Calculated properties

Formula	Symmetry	Case	Method	Remark	Result
Si36O75H6 model of amorphous SiO2 with a 1:6 OH-to-Si ratio	-	reaction Si-O + H2 → Si-H + H-O of one molecule with one Si-O bond, lowest found in a search over such bonds	PBE0-D3(BJ) on r2SCAN+rVV10 geometries	barely checked against measurements; the glass is a bond-switching model; probably about 0.2 eV too low, to judge by coupled cluster on molecules	ETS (vs. free gas + empty glass) 1.99 eV
CH2CH(ads) → C2H2(ads) + H(ads) on NiSi(111) with mixed Ni/Si termination	-	-	RPBE//rev-vdW-DF2	not checked against measurements	ΔrE for separately adsorbed species 0.23 eV
α-quartz SiO2(0001) with 9.7 geminal silanols per nm²	-	ordered monolayer of the silanetriol C12H25F3O3Si (O-H* + R-Si(OH)3 → O-Si(OH)2R* + H2O, R = 12,12,12-trifluorododecyl), 4.87 molecules per nm², 1 per cell	optB88-vdW on rev-vdW-DF2 geometries	not checked against measurements; the silanes aren't cross-linked; includes a rearrangement of the surface	grafting energy per molecule from the vapour onto the ungrafted surface (favourable when negative) -1.92 eV
W2C	#162	hydrogen trapped by the tungsten vacancy, H next to 3 W and 1 C, including the vacancy's formation, H taken from H2 gas, removed W referred to the pure element	PBEsol on rescaled r2SCAN geometries	not checked against measurements	energy of solution ΔE_sol (ZPE not included) 1.63 eV; energy of dissolution (r2SCAN ZPVE included) 1.69 eV
a-InGaZnO (In:Ga:Zn = 4:2:3)	-	O atom (bonded to 1 In, 1 Ga and 1 Zn at 1.95 to 2.10 Å), defect-free, quenched sample 2	LAK on r2SCAN geometries	such values missed their lab check; a learned potential made the glass	¹⁷O quadrupolar coupling constant C_Q 4.81 MHz
Sc substituting for Al at the 180° domain wall on (10-10) in wurtzite AlN	-	the zigzag inversion boundary IDB*, at +2% biaxial strain across the polar axis, charge 0, one defect per 93 Å² of wall	LDA on r2SCAN+rVV10 geometries	not checked against measurements	trapping energy of the defect at the domain wall, positive if attractive 0.142 eV; magnitude of ΔE between the domains on either side of the wall 0.000 eV
initially bare bixbyite In2O3(111), after replacing 6.8 O per nm² by 2 Cl each	-	1.78 nm² cell	r2SCAN+rVV10	a rebuilt layer, which a real surface needn't reach	vacuum level shift relative to the unmodified surface, referenced to the electrostatic potential deep in the slab 1.28 eV
pyrrole adsorbed on bare Cu(111)	-	coverage 1.14 per nm², intact	rev-vdW-DF2	the same calculation in r2SCAN+rVV10 missed its lab check	adsorption energy, defined as E(adsorbate/surface) − E(surface) − E(free adsorbate) -0.67 eV
Cu2O(100) with 5.6 bridging OH per nm² (a model of copper's native oxide), carrying the product of O-H* + RuO4 → O-RuO3(OH)*	-	reaction RuO3(OH)* + H2 → RuHO2(OH)2*, 1.43 nm² cell	rev-vdW-DF2//r2SCAN+rVV10	not checked against measurements; its electronic state is in doubt; the precursor's own reaction is doubtful	E(adsorbed products) − E(separated reactants) -0.17 eV
the reaction Ru(C6H6)(tmm)* → Ru(tmm)* + C6H6* on Ru(0001)	-	tmm: trimethylenemethane	harmonic transition-state theory on optB88-vdW//rev-vdW-DF2	the same calculation in rev-vdW-DF2 missed its lab check on barriers; the path may rise further; only an estimate, as no saddle converged	log10 of the forward rate constant in s⁻¹ at 200 °C 0.2; log10 of the forward rate constant in s⁻¹ at 300 °C 2.2; log10 of the forward rate constant in s⁻¹ at 400 °C 3.6; base-10 logarithm of the per-site reverse rate constant in s⁻¹ at 300 °C and unit coverages -21.1; log10 of the reaction probability per gas-surface collision at 300 °C -0.3
Ta	#229	under a constant hydrostatic tension of 2 GPa, in tension along [111], other stresses relaxed, stress and strain counted from the hydrostatic state	GGA-PBEsol	-	true stress at 1% tensile strain 2.00 GPa; true stress at 2.5% tensile strain 4.79 GPa; true stress at 5% tensile strain 8.75 GPa; true stress at 7.5% tensile strain 11.1 GPa; true stress at 8.1% tensile strain 11.2 GPa; true stress at 8.8% tensile strain 11.3 GPa
clean (110)-oriented RuAl surface	-	surface Ru atom (bonded to 6 Al and 4 Ru, and to N and Sn of the adsorbate; 0.2 Å above the adsorbate-free surface's top heavy atom; one of 2 alike) beside intact adsorbed Sn(NMe2)4, coverage 1.00 per nm²	PBEsol ΔSCF on r2SCAN+rVV10 geometries	its lab check passed, but had no case like this; partly dissociated, with a bond stretched by over 18%; its calibration, in a metal, may not carry over; at best metastable, as a reacted form is lower	Ru 3d5/2 binding energy (referenced to the Fermi level, calibrated to one measured line) 279.11 eV
carbon–nickel neutral-atom pair in isolation	-	lowest electronic state found, spin-unrestricted	scalar-relativistic Hartree-Fock	unlike r2SCAN's	Nα − Nβ at R = 0.5 Å 4; Nα − Nβ at R = 1.2 Å 2; Nα − Nβ at R = 1.3 Å 4
gas-phase dissociative ionization e⁻ + GeHMeCl → GeHMe + Cl⁺ + 2 e⁻	-	-	r2SCAN-D4//ωB97X-D3(BJ)	not checked against measurements	thermochemical onset at 0 K 16.36 eV
(110)-oriented Si surface capped with H atoms	-	reaction GeCl4(g) + H* → GeCl3* + HCl(g) (exchange with a surface group; the two bonds swap partners) at a surface Si atom, 1.25 nm² cell	r2SCAN+rVV10	-	zero-point energy correction to the activation barrier from the adsorbed state -0.11 eV; ZPE(TS) − ZPE(separated reactants) -0.09 eV; ZPE correction to the pre-reaction adsorption energy 0.01 eV; ZPE correction to the reaction energy from separated reactants to separated products -0.04 eV
Pt(111) whose terrace holds 0.9 F atoms per nm²	-	etch step *PtF + *F → PtF2(g) (the Pt is an adatom, and takes F from the terrace), 1.07 nm² cell	r2SCAN+rVV10	not checked against measurements; its electronic state is in doubt	activation energy barrier 0.28 eV
a-InGaZnO (In:Ga:Zn = 3:1:2)	-	O atom (bonded to 1 In, 1 Ga and 1 Zn at 1.82 to 2.26 Å), defect-free, quenched sample 2	r²SCAN	such values missed their lab check; a learned potential made the glass	¹⁷O quadrupolar coupling constant C_Q 3.96 MHz; η (EFG) 0.37
Cl in place of one Co atom 0.7 Å below the Si-terminated CoSi2(111) surface	-	-	BEEF-vdW on rescaled rev-vdW-DF2 geometries	the same calculation in rev-vdW-DF2 missed its lab check on pure metals; the thin clean slab is slightly more stable with its upper planes slid; metastable, as the impurity lies over 1 eV lower away from the site	substitutional defect formation energy E_f (Cl source: gaseous HCl − ½ H2, Co sink: ferromagnetic solid Co) 3.02 eV; segregation energy E_seg with respect to the same type of site at a depth of 3.8 Å (negative if this site is favoured) -1.04 eV
NiCp adsorbed on Si-terminated NiSi2(111)	-	-	rev-vdW-DF2	-	minimum bond length from adsorbed-species nickel to surface silicon 2.26 Å; d_min(Ni_ads-Ni_surf) 2.58 Å; minimum bond length from adsorbed-species carbon to surface silicon 2.01 Å; longest carbon-carbon bond length in the adsorbate 1.50 Å; longest nickel-carbon bond length in the adsorbate 2.29 Å
the reaction CH3C* → CH2C* + H* on N-terminated ε-TaN(10-11)	-	-	rev-vdW-DF2	not checked against measurements	ΔrE for separately adsorbed species -0.41 eV
dissociation of an isolated Ag(allyl) molecule into atomic silver and an allyl radical	-	-	B2GP-PLYP-D3(BJ)//ωB97X-D3(BJ)	not checked against measurements	bond cleavage energy at 0 K 1.30 eV
the gas-phase reaction SiH2(NH2Me) → SiH2 + MeNH2	-	-	CCSD(T)//PBE0-D3(BJ)	not checked against measurements	DH_298 (bond dissociation enthalpy) 126.3 kJ mol⁻¹
gas-phase reaction AlI3 + H2S → AlI2(SH) + HI	-	-	ωB97M-V//PBE0-D3(BJ)	not checked against measurements; the saddle lies below the separated products; the barrier from the reactants' complex may be much higher	single-step enthalpy barrier at 298 K from separated reactants 17.2 kJ mol⁻¹; activation Gibbs energy ΔG‡ at 298 K and 1 bar for a single step, with separated reactants as the zero of energy 57 kJ mol⁻¹; activation Gibbs energy ΔG‡ at 500 K and 1 bar for a single step, with separated reactants as the zero of energy 86 kJ mol⁻¹; activation Gibbs energy ΔG‡ at 700 K and 1 bar for a single step, with separated reactants as the zero of energy 114 kJ mol⁻¹
an adatom of O on free-standing monolayer TiS3	-	-	HSE	the same atoms are lower as another defect; not checked against measurements	binding energy of the free neutral atom to the sheet (positive if bound) 2.89 eV
the gas-phase reaction BiMe2(NH2) → BiMe2 + NH2	-	-	a collision-limit estimate on r2SCAN-D4//PBE0-D3(BJ)	not checked against measurements	log₁₀ of the upper-bound high-pressure-limit rate coefficient in s⁻¹ at 200 °C -6.7; log₁₀ of the upper-bound high-pressure-limit rate coefficient in s⁻¹ at 300 °C -2.5; log₁₀ of the upper-bound high-pressure-limit rate coefficient in s⁻¹ at 400 °C 0.4
a-InGaZnO (In:Ga:Zn = 2:1:1)	-	O atom (bonded to 1 In and 2 Ga at 1.87 to 2.15 Å), defect-free, quenched sample 7	LAK on r2SCAN geometries	such values missed their lab check; a learned potential made the glass	¹⁷O quadrupolar coupling constant C_Q 5.76 MHz
reaction SiH2(OH)-SiH(SiH3)2 + OH⁻ (Si-Si cleavage, aqueous, Si cluster model)	-	3 further explicit waters, etchant at 1 mol/L, direct path with no adduct	ωB97M-V/SMD//B3LYP-D4	this method missed its lab check	Δ‡G at 25 °C (greatest increase from the reactants or any preceding local minimum) 71.0 kJ mol⁻¹; log10 of the per-bond transition state theory rate in s⁻¹ at 25 °C in 1 M etchant 0.4; log_10 of the per-bond second-order Eyring rate constant (M⁻¹ s⁻¹) at 25 °C in the dilute limit 3.2
W-substituted anatase TiO2 with 2 of the Ti atoms replaced and 1 removed in every 8 formula units	-	lowest arrangement found, stress-free, space group P2, the ideal anatase cell's axes a ≤ b, single domain at 0 K and fixed strain	LDA	the same calculation in r2SCAN+rVV10 missed its lab check	b-axis large-signal dielectric constant κ for a ±1 MV/cm field swing 52.4; polarisation response to a 1 MV/cm field along b, in the less polarisable sense 4.08 μC/cm²; stored energy density at 1 MV/cm along the b axis for the stiffer field polarity 1.98 J/cm³; induced dipole moment per unit volume at 1 MV/cm along the dielectrically softer sense of b 5.01 μC/cm²; stored energy density at 1 MV/cm along the b axis for the softer field polarity 2.58 J/cm³
wurtzite GaN with Mg on 4.17% of the cation sites and Zr on 4.17% of the cation sites	-	stress-free, one quasi-random Ga44Mg2Zr2N48 cell	r2SCAN+rVV10	not checked against measurements	thickness-extensional coupling factor squared, k_t² 2.6 %
threefold-coordinated Ge atom with one dangling bond and three Ge neighbours, near the interface between GeO2 and Ge(001)	-	1.5 Å into the Ge from interface 2, total charge 0, reaction: Ge• + HF → Ge-F + H	r²SCAN	one path at one site in one model; the released atom ends up bonded, not free; the reactants have a lower arrangement; not checked against measurements	energy of the reaction-path starting point relative to the neutral dangling bond and HF at infinite separation -0.10 eV
TiSi2	#70	Mg_Si	RPBE on r2SCAN geometries	not checked against measurements	heat of solution of magnesium (references: bulk Mg and bulk Si) 1.55 eV
Pca2_1 HfO2 (100) slab in vacuum (6 cation layers)	-	polar axis c, with 1 H2O taken up on each face per 25 Å² cell	r2SCAN+rVV10	the same calculation in HSE06 missed its lab check; sensitive to the arrangement of H; the k-mesh can miss a band edge	average bulk-referenced IP of the two surfaces 7.23 eV